compound & system & functional & remark & nuclear quadrupole interaction constant C_Q(¹¹⁵In) [MHz] \\
\hline
amorphous In$_2$O$_3$ (a-In$_2$O$_3$) & In atom (bonded to 6 O; 3.54 Å from the defect) at an O vacancy holding one H (charge -1; as H on metal; the missing O was bonded to 3 In; nearest metals In at 2.1 Å, In at 2.4 Å, In at 2.5 Å, In at 3.2 Å and In at 3.6 Å) & HSE06 on r2SCAN geometries & such values missed their lab check, which had only other elements; a learned potential made the glass; it may ionize in a larger cell; metals trap two of the electrons, and in HSE06 such forms are almost never as stable as charge +1; includes a lasting rearrangement of the glass & 109 \\